crystal; system; theory; remark; result
SiO2 film on (1-100)-oriented 4H-SiC; "Si atom (bonded to 3 C at 1.99 to 2.00 Å; 0.0 Å from the defect's centre; at the interface) at a Si dangling bond (backed by three C) (charge -1; at the interface) in a stack"; PBEsol ΔSCF on HSE06 geometries; "atoms' shifts narrowly missed their lab check; one small model of the interface; the frozen core made Si's shifts 12% too large in test molecules"; "core-level Si 2p binding-energy shift (relative to the mean line inside the 4H-SiC without the defect) -1.94 eV; initial-state part of the Si 2p shift (relative to the mean line inside the 4H-SiC without the defect) -1.84 eV; final-state (screening) part of the Si 2p shift (relative to the mean line inside the 4H-SiC without the defect) -0.10 eV"
nitridated SiO2 on Si0.75Ge0.25(110) strained to Si; "Si atom (bonded to 1 O at 1.60 Å, 1 N at 1.78 Å and 2 Si at 2.32 to 2.41 Å; 1.8 Å from the defect's centre; 0.7 Å into the Si0.75Ge0.25 from the interface) at an N dangling bond (backed by two Si) (charge +1; 0.2 Å into the Si0.75Ge0.25 from the interface) in a stack"; HSE06 ΔSCF; "atoms' shifts narrowly missed their lab check; one small model of the interface; the defect has rebonded away from its first site; the frozen core made Si's shifts 12% too large in test molecules"; core-level Si 2p binding-energy shift (relative to the same atom without the defect) 1.36 eV
4H-carborundum; silicon–chlorine defect pair (SiC–ClC), 4H polytype, charge +1, on the C site with 4 Si at 1.88 to 1.90 Å and the C site with 4 Si at 1.89 Å, atom: Si with 4 Si at 2.13 to 2.17 Å, part of the defect; PBEsol ΔSCF on r2SCAN geometries; "such values missed their lab check; the frozen core may make Si's shifts 10 to 20% too large"; core-level Si 2p binding-energy shift (relative to the mean over Si's sites in the perfect crystal) -2.20 eV
elemental silicon; nickel–gallium defect pair (Ni_i–Ga_Si), charge -1, atom: Si with 3 Si at 2.34 Å and 1 Ga at 2.39 Å, 2.4 Å from the defect; PBEsol ΔSCF on r2SCAN geometries; "such values missed their lab check; one k-point can split like atoms by about 0.3 eV; the frozen core may make Si's shifts 10 to 20% too large"; core-level Si 2p binding-energy shift (relative to the perfect crystal) -0.66 eV
SiO2/Si(111); "Si atom (bonded to 1 H at 1.47 Å and 3 O at 1.63 to 1.65 Å; 1.6 Å from the defect's centre; 2.6 Å into the amorphous SiO2 from the interface) at an O dangling bond (backed by one Si) (charge 0; spin moment 1 μB; 4.2 Å into the amorphous SiO2 from the interface) in a stack"; PBEsol ΔSCF on HSE06 geometries; "atoms' shifts narrowly missed their lab check; one small model of the interface; the mean of any spin-split line; atoms move off their sites; the defect has rebonded away from its first site; the frozen core made Si's shifts 12% too large in test molecules; includes this model's interface dipole"; core-level Si 2p binding-energy shift (relative to the mean line inside the Si without the defect) 3.18 eV
amorphous Hf0.5Zr0.5O2 on amorphous SiO2; "Si atom (bonded to 4 O at 1.59 to 1.71 Å; 2.1 Å from the defect's centre; 1.7 Å into the amorphous SiO2 from the interface) at an O vacancy (charge +2; 0.3 Å into the amorphous Hf0.5Zr0.5O2 from the interface) in a stack"; PBEsol ΔSCF on HSE06 geometries; "atoms' shifts narrowly missed their lab check; one small model of the interface; includes a wider rearrangement of the stack; atoms move off their sites; the frozen core made Si's shifts 12% too large in test molecules"; "core-level Si 2p binding-energy shift (relative to the same atom without the defect) 1.72 eV; initial-state part of the Si 2p shift (relative to the same atom without the defect) 1.63 eV; final-state (screening) part of the Si 2p shift (relative to the same atom without the defect) 0.09 eV"